1. rutile TiO₂ (P4₂/mnm, #136): TASK calculated Eg,dir^TASK − Eg,fund^TASK 0.00 eV
2. AgZnInSe₃ (C222₁, #20): TASK calculated Eg,dir^TASK − Eg,fund^TASK 0.00 eV
3. CaSnN₂ (Pna2₁, #33): TASK calculated Eg,dir^TASK − Eg,fund^TASK 0.00 eV
4. Mg₂AsN₃ (Cmc2₁, #36): TASK calculated Eg,dir^TASK − Eg,fund^TASK 0.20 eV